GaTe, sheet | PBEsol+D3 | electron affinity 3.6 eV
GeSb2S4, nanosheet | SCAN (remark: doubtful) | electron affinity 4.8 eV
YTe2I2, nanosheet | HSE06@PBE | electron affinity 4.3 eV
SnSe2, nanosheet, +2% biaxial strain in its plane | PBE | electron affinity 5.4 eV